Calculated properties

Calculations on an unsupported 6-cation-layer Hf0.5Zr0.5O2 (-111) slab cleaved from the monoclinic P21/c phase (Hf and Zr in alternate planes, with 2 H2O taken up on each face, doped with 2 N for O and 1 O vacancy per 44 Å² cell, dopants in the second cation layer at the face with the higher vacuum level before doping) with one-shot HSE06 on r2SCAN+rVV10 orbitals and geometries (remark: the same calculation in r2SCAN+rVV10 missed its lab check) yield a segregation energy from the film's middle (negative if favorable) of -0.026 eV per N.
With LDA on r2SCAN+rVV10 geometries, we obtain for an unsupported 6-cation-layer (111) slab cleaved from ferroelectric o-HfO2 (Pca21) (polar axis c, with 1 × (OH⁻ added on the positive face and H⁺ added on the negative face), doped with 2 N for O and 1 O vacancy per 45 Å² cell, dopants in the outermost cation layer at the polarization's negative face) (remark: the same calculation in r2SCAN+rVV10 missed its lab check; includes a lasting rearrangement of the host; the doped film is only metastable with the dopants in the middle) a segregation energy from the film's middle (negative if favorable) of -0.655 eV per N.